Formula & Symmetry & System & Functional & Remark & Result & measured \\
\hline
CdS & P63mc & (11-20) surface, ending in CdS over CdS, from the bulk band edges & r2SCAN+rVV10 & - & EA 4.79 eV & CdS (wurtzite, P63mc): electron affinity 4.73 eV \\
Bi2WO10Te2 & C2/c & Sb incorporated on the Te sublattice (SbTe) & r2SCAN+rVV10 with HSE06 band edges & - & transition level ε(+1/−1) measured from the VBM 1.35 eV; transition level ε(+1/−1) measured down from the CBM 2.55 eV & - \\
In2Te2S & Imm2 & (130) surface, ending in In over Te, from the bulk band edges & HSE & - & valence band maximum below the vacuum level 6.55 eV & - \\
Ge0.375Sn0.625Se & Pnma & random alloy & HSE & - & energy gap to the conduction band edge at the Γ point 1.30 eV; conduction band edge near k = (0, 0.43, 0.1) relative to the VBM 1.38 eV; conduction band edge near k = (0, 0.31, 0.23) relative to the VBM 1.41 eV; conduction band edge near k = (0, 0, 0.16) relative to the VBM 1.42 eV & - \\
Y0.5Gd0.5TiO3 & Pnma & random substitutional alloy & r2SCAN+U & - & formation energy per atom -3.57 eV atom⁻¹ & - \\
wurtsalt ZrZnN2 & - & H interstitial (H_i), in the growth that favours it most & r2SCAN with HSE06 band edges & - & formation energy at the VBM for charge state +1 -0.74 eV; formation energy at the VBM for charge state -1 3.86 eV & - \\
TiScSbO6 & P-31c & H interstitial (H_i) & r2SCAN with HSE06 band edges & further charges may be stable & ZPL (h⁺ capture at q = 0) 3.71 eV; relaxation energy E_rel (hole capture, initial charge 0) 0.84 eV; mean phonon energy ħω for hole capture at q = 0 79 meV; Huang–Rhys factor S (lower bound, hole capture, q = 0) 10.6; classical barrier height E_b for nonradiative h⁺ capture at q = 0 2.47 eV; luminescence band maximum for radiative capture of a hole by the defect with charge 0 2.88 eV & - \\
epsilon-Fe2N & P-31m & dilute O solute on N's site & r²SCAN & - & ΔH_sol at saturation 1.23 eV; solute-induced volume change 3.9 Å³ per solute atom; impurity magnetic moment 0.1 Bohr magnetons & - \\